Calculated properties

gas-phase reaction Si3H8 + HF → SiH2(SiH3)F + SiH4 by ωB97M-V//PBE0-D3(BJ) (remark: not checked against measurements) → ΔH(298 K) of reaction -115.9 kJ/mol, Gibbs free energy change of the reaction at 298 K and 1 bar -116 kJ/mol, Gibbs free energy change of the reaction at 500 K and 1 bar -115 kJ/mol, Gibbs free energy change of the reaction at 700 K and 1 bar -115 kJ/mol
SiBrCl3(ads) → SiBrCl2(ads) + Cl(ads) on Si-terminated TaSi2(10-12) by rev-vdW-DF2 (remark: this method missed its lab check) → forward barrier E_a,fwd, referenced to the adsorbed reactant 0.46 eV, E_TS − E(gas-phase reactant) 0.01 eV
ordered Ga0.125Al0.875N [#8], Fe interstitial (Fe(i)), alloy with an ordered atomic arrangement by DD-RSH-CAM (remark: a lower state may be missing; a further charge may be stable; this method missed its lab check) → maximum stable charge state 3 e
OH/H-terminated Si(100)-(2×1) (one of each per dimer, all OH on the same side of the dimer row), surface Si atom (bonded to O and 2 Si, and to F of the adsorbate; 1.3 Å below the adsorbate-free surface's top heavy atom) beside reacted NF3 (split into N (on Si) and 3 × F (on Si)), surface concentration Γ = 0.85 nm⁻² by HSE06 ΔSCF on r²SCAN+rVV10 geometries (remark: other products may be lower) → Si 2p3/2 core-electron binding energy (CEBE) from the adsorbate-free substrate's vacuum level on a scale anchored to one measured line 106.25 eV, XPS chemical shift of Si 2p3/2 from the substrate component 2.56 eV
Si substituting for Cu at the (211) twin boundary in θ-CuAl2, 2.71 solute atoms per nm² by PBEsol + Landauer transport (remark: the same calculation in r2SCAN missed its lab check on pure metals' clean boundaries; may include another fault beside the boundary; may not be converged) → additional specific resistance due to the solute 0.1 fΩ m², resistance-area product 0.967 fΩ m², mean reflection coefficient for electrons 48.8 %, G/A (Landauer) 0.5049 ×10¹⁵ S/m²
4H-SiC [P63mc], interstitial Pt, net spin 0 μB at charge +2 and 1 μB at charge +1 by HISS (remark: other motions may carry the capture; such barriers missed their lab check, and real ones can be far lower) → activation barrier for capture of an electron at charge +2, Marcus model 1.92 eV
gas-phase dissociation Al(OEt)2 → Al(OEt) + OEt by r²SCAN-D4//ωB97X-D3(BJ) (remark: not checked against measurements; a structure keeps a stray imaginary mode) → BDE(0 K) 2.77 eV
SiH-Si bond cleavage on model Si(100) (under the dimer of a Si9 cage, H caps, etchant: OH⁻, solvent: water), explicit solvation by 3 further H2O, 1 mol dm⁻³ etchant, by an associative mechanism by r²SCAN-D4/SMD//B3LYP-D4 (remark: this method missed its lab check) → Gibbs free energy of the product complex relative to the separated reactants at 25 °C -61.2 kJ/mol
single Rh atom on freestanding 1T-ZrS2 monolayer with two S vacancies at nearest sites on opposite faces, adatom binding site, substrate supercell of 46 atoms by HSE06+rVV10 on r²SCAN+rVV10 geometries (remark: the spin state depends on the k-mesh) → E_HOMO − E_vac (atom side) -5.24 eV, E_LUMO vs. vacuum level on the side with the atom -4.88 eV
bare TiSi2 (C54) (001), reaction C4H7O* → C3H7* + CO* at a full inhibitor layer of butanal (bound by butanal → C4H7O* + H*; 3.8 per nm²), lateral cell area: 1.57 nm² by rev-vdW-DF2//r²SCAN+rVV10 (remark: r2SCAN+rVV10 missed its lab check on layers' densities and losses; the slab has a lower form) → energy barrier to reaction 1.47 eV
Cr-doped tetragonal (P42/nmc) ZrO2 with Cr on 12.5% of cation sites and compensating vacancies on 3.12% of O sites, 0 GPa, Zr28Cr4O62 quasirandom supercell, single configuration by r²SCAN+rVV10 (remark: not checked against measurements; the tetragonal cell is distorted, and is tetragonal only on average) → average high-frequency dielectric constant ε_∞ 5.17
ordered Hf0.5Zr0.5O2 [#7], H interstitial (H(i)), atomically ordered alloy, minimum-energy site along the migration pathway by DFT (r2SCAN) (remark: a rival form or path lies close; not checked against measurements) → lowest principal value of the force dipole tensor at defect charge q = -1, Fermi level at the top of the valence band (positive when it dilates the crystal) -2.0 eV, middle of the three eigenvalues of the elastic dipole P, charge state q = -1, Fermi level pinned at the VBM, P > 0 for expansion 5.9 eV, largest elastic dipole eigenvalue at charge -1, Fermi energy at the valence-band maximum (positive if the lattice expands) 9.1 eV
clean (110) surface of molybdenum, reaction InMe3 → InMe2* + Me* (InMe3 = trimethylindium) at a full inhibitor layer of (dimethylamino)trimethylsilane (bound by SiMe3(NMe2) → SiC5H14N* + ½ H2; 2.0 per nm²), 10 Pa gas pressure, 1.54 nm² cell by transition-state theory on r²SCAN+rVV10 (remark: not checked against measurements; from a constrained structure, not a true saddle; the inhibitors move aside, over an unknown barrier; the top may be a constrained point on the way into the layer; with estimated vibrations) → Arrhenius activation energy of the reaction from the adsorbed state at 250 °C 0.54 eV, log10 of the frequency factor for reaction of the adsorbed molecule in s⁻¹ at 250 °C 11.1, log10(k/s⁻¹) from the adsorbed state at 250 °C 5.9, log10 of the reactive sticking coefficient at 250 °C -6.6
am-In2O3, O atom (bonded to 4 In; 3.69 Å from the defect) at an O vacancy holding two H (charge +2; as one H on metal and a hydroxyl; the missing O was bonded to 4 In; nearest metals In at 1.9 Å, In at 2.2 Å, In at 2.3 Å, In at 2.5 Å and In at 3.7 Å) by DFT (r2SCAN) (remark: not checked against measurements; a learned potential made the glass; without the cell's charged background, about 0.2 eV higher per unit of positive charge; with the core hole its sign may differ) → initial-state chemical shift of the O 1s binding energy from its mean in the defect-free film 0.41 eV, defect-induced initial-state shift in the O 1s binding energy of the same atom 0.06 eV
Ni2Sc2Sn [#127], r2SCAN-relaxed structure by r²SCAN + SOC + Boltzmann transport with a constant relaxation time (remark: the same calculation in r2SCAN missed its lab check on Hall coefficients for a constant mean free path; the mean Hall coefficient's sign depends on the scattering that is assumed; so anisotropic that a polycrystal's value can lie far from the mean) → ordinary R_H (B ∥ a, B → 0, 295 K) 1.79 ×10⁻¹⁰ m³/C, ordinary Hall resistivity per unit field ρ_H/B at 295 K for weak B along c (negative for electron-like conduction) -2.79 ×10⁻¹⁰ m³/C, 295 K ordinary Hall coeff. (low field, avg. over directions, − for electrons, + for holes) 0.264 ×10⁻¹⁰ m³/C
F on O's site in amorphous In-Ga-Zn oxide (In:Ga:Zn = 2:2:1), at an O site originally bonded to In at 2.04 Å, In at 2.06 Å, In at 2.07 Å by HSE06 (relaxed in HSE06) (remark: a learned potential made the glass; not checked against measurements; one site in one model) → charge-state transition level (−/+) under the CBM -0.62 eV
a-SiO2 surface with an areal OH density of 4.1 × 10¹⁴ cm⁻², reaction O-H* + GaMe3 → O-GaMe2* + CH4 (first ligand exchange), periodic cell with a 1.45 nm² cross section by transition-state theory on RPBE//r²SCAN+rVV10 (remark: r2SCAN+rVV10 missed its lab check on barriers; one patch of a glass that a learned potential made) → decadic logarithm of the rate of passage over the barrier (s⁻¹ per empty site) starting from gas at 1 Torr and 100 °C -7.5, decadic logarithm of the rate of passage over the barrier (s⁻¹ per empty site) starting from gas at 1 Torr and 200 °C -5.9, decadic logarithm of the rate of passage over the barrier (s⁻¹ per empty site) starting from gas at 1 Torr and 300 °C -4.8, decadic logarithm of the rate of passage over the barrier (s⁻¹ per empty site) starting from gas at 1 Torr and 400 °C -4.1
gaseous GaF2(OH), name: difluoro(hydroxo)gallium by ωB97X-D3(BJ) → zero-point vibrational energy (ZPVE) 0.488 eV, min. harmonic vib. freq. 174 cm-1, max. harmonic vib. freq. 3896 cm-1
gaseous SeS2, name: selenium disulfide by ωB97M-V//ωB97X-D3(BJ) (remark: spin-contaminated) → vertical ionisation energy (VIE) 9.48 eV, adiabatic electron affinity (AEA) 2.69 eV
gaseous NHCl2⁻, doublet, in loosely held pieces, anion of: dichloroamine by ωB97X-D3(BJ) → net Hirshfeld charge on the N atom -0.22 e, net Hirshfeld charge on the H atom 0.07 e, least positive chlorine partial atomic charge (Hirshfeld) -0.79 e, highest Hirshfeld charge on any Cl atom -0.06 e, unpaired spin population on nitrogen from Hirshfeld analysis 0.78, unpaired spin population on hydrogen from Hirshfeld analysis 0.03
scission of surface-bound CCHCHCC(C)O into surface-bound CHCHCC(C)O and a carbon adatom on Ir(211) by harmonic transition-state theory on rev-vdW-DF2 (remark: this method missed its lab check on barriers) → base-10 logarithm of the forward reaction rate constant in s⁻¹ at 200 °C 0.9, base-10 logarithm of the forward reaction rate constant in s⁻¹ at 300 °C 3.1, base-10 logarithm of the forward reaction rate constant in s⁻¹ at 400 °C 4.6, log10(k_rev/s⁻¹) at 300 °C, per site at unit coverages 2.6
amorphous In-Zn mixed oxide with a molar In-to-Zn ratio of 1:1, Zn atom (neighbours O at 1.89, 1.90, 1.98 and 2.37 Å; nearest metal Zn at 2.81 Å; 2.37 Å from the defect) at interstitial H (charge +1; as a hydroxyl; nearest metals Zn at 2.4 Å, Zn at 2.6 Å, In at 2.6 Å, In at 2.8 Å and In at 3.0 Å) by HSE06 ΔSCF on r²SCAN geometries (remark: not checked against measurements; a learned potential made the glass; without the cell's charged background, about 0.2 eV higher per unit of positive charge) → E_B(Zn 2p) − ⟨E_B(Zn 2p, defect-free film)⟩ 0.54 eV
the reaction Ru(C6H6)(chd)* → Ru(cyclo[CCHCHCHCHCH])(chd)* + H* on Ru(0001) precovered with 7.5 O per nm², 1.59 nm² cell, chd: 1,3-cyclohexadiene by harmonic transition-state theory on r²SCAN+rVV10//rev-vdW-DF2 (remark: the same calculation in rev-vdW-DF2 missed its lab check on clean surfaces' barriers; the barrier may be too high, as the path starts above the reactants' lowest state; may be too fast, as any rise to the separated fragments isn't counted) → base-10 logarithm of the forward reaction rate constant in s⁻¹ at 200 °C 3.7, base-10 logarithm of the forward reaction rate constant in s⁻¹ at 300 °C 5.4, base-10 logarithm of the forward reaction rate constant in s⁻¹ at 400 °C 6.6
interstitial iron within the layer of free-standing single-layer 2H-WS2 by rev-vdW-DF2 (remark: the same atoms are lower as another defect; not checked against measurements) → defect formation energy in the neutral charge state, with the Fe chemical potential set by bcc Fe 5.57 eV
the transition state of the gas-phase silylation MoO2F2 + Si2H6 → MoO2(SiH3)F + SiH3F, singlet path by ωB97X-D3(BJ) → imaginary-mode wavenumber (magnitude) 183 cm-1, d(Mo–Si) of the additional bond between the reactants 2.73 Å, MBO(Mo–Si) for the additional bond between reactants 1 and 2 0.39, overall charge on the first reactant's atoms by Hirshfeld (stockholder) partitioning -0.12 e
reaction AlH2(Cp)* → AlH(Cp)* + H* on Al/Rh-terminated RhAl(110) by rev-vdW-DF2 (remark: this method missed its lab check) → forward barrier E_a,fwd, referenced to the adsorbed reactant 0.05 eV, E_TS − E(gas-phase reactant) -3.27 eV
clean anatase TiO2(101) surface, reaction HfCl3* → HfCl2* + Cl* (further dissociation; following HfCl4 → HfCl3* + Cl*; the grafted Hf is bonded to three O of the surface), 1.16 nm² slab cell by r²SCAN+rVV10 (remark: not checked against measurements) → ΔE_rxn 0.07 eV, E_rxn to the product, at the best site located -0.13 eV
bare Pt(111), surface Pt atom (bonded to H and 9 Pt; level with the adsorbate-free surface's top heavy atom; one of 3 alike) beside the adsorbed product of the step Ru(dmbd)(CO)3 → C9H9O3Ru* + H* (Ru(dmbd)(CO)3 dissociates at a C-H bond of one of the diene's methyls; dmbd = 2,3-dimethylbutadiene), coverage 0.94 per nm² by RPBE ΔSCF on r²SCAN+rVV10 geometries (remark: its lab check passed, but had no case like this; the program warned about the relaxation's electronic state; the product may have lower forms) → Pt 4f7/2 binding energy (referenced to the Fermi level, calibrated to one measured line) 70.87 eV, XPS chemical shift of Pt 4f7/2 from the substrate component -0.19 eV
gas-phase DEA pathway of Al(SiH3)2 with Al(SiH3)⁻ as the ionic fragment and SiH3 as the neutral fragment by ωB97M-V//ωB97X-D3(BJ) (remark: not checked against measurements) → thermochemical threshold E_th(0 K) 0.98 eV
(-111)-oriented monoclinic ZrO2 after surface hydroxylation (4.5 × 10¹⁴ OH/cm² in bridging sites), surface Zr atom (bonded to 6 O, and to O of the adsorbate; 1.6 Å below the adsorbate-free surface's top heavy atom; one of 2 alike) beside intact adsorbed hexafluoroacetylacetone (enol), surface concentration Γ = 0.75 nm⁻² by r²SCAN on r²SCAN+rVV10 geometries (remark: at best metastable, as a reacted form is lower; a bond of the surface opens) → net Bader charge of the zirconium atom in the ground state 2.64 e, Bader charge on Zr in the core-hole state, including the charge of the hole 2.70 e, spread of the Zr 3d5/2 initial-state shifts across like atoms (highest minus lowest) 0.28 eV
gaseous RuI(CO)⁺, triplet, cation of: carbonyliodoruthenium by B2GP-PLYP-D3(BJ)//ωB97X-D3(BJ) → electronic energy of the quintet relative to the triplet 0.46 eV
N2* → 2 N* on Rh(111) by RPBE//rev-vdW-DF2 → forward barrier E_a,fwd, referenced to the adsorbed reactant 2.58 eV, E_TS − E(gas-phase reactant) 2.37 eV